Calculated properties

crystal & space group & case & theory & remark & ²⁷Al Fermi contact coupling A$_{iso}$ [MHz] & b(²⁷Al) = (A$_∥$ − A$_{iso}$)/2 [MHz] \\
\hline
alpha-aluminum(III) oxide & R$\bar{3}$c, no. 167 & point defect Al$_\text{i}$, charge -2, spin 1/2, about C3 symmetry, nucleus: Al with 6 O at 2.00 to 2.14 Å, 2.41 Å from the atom with the most spin & DD-PBE0 on HSE06 geometries & the state is in doubt; the isotropic part lacks core polarization & 48.6 & 1.63 \\
w-aluminium nitride & - & C$_\text{N}$–Vac$_\text{Al}$ center, charge -1, spin 1/2, about Cs symmetry, nucleus: Al with 3 N at 1.87 to 1.92 Å and 1 C at 1.94 Å, 3.12 Å from the atom with the most spin & DD-PBE0 on HSE06 geometries & this charge is never the stable one; the isotropic part lacks core polarization & 3.77 & -0.48 \\